DFT results

MoV8Nb3 (P3m1, #156)
functional: r²SCAN
electronic density of states at the Fermi level N(EF): 0.63 per eV per atom

Ag2Mg6Ba (P4/mmm, #123)
functional: r²SCAN
electronic density of states at the Fermi level N(EF): 0.46 per eV per atom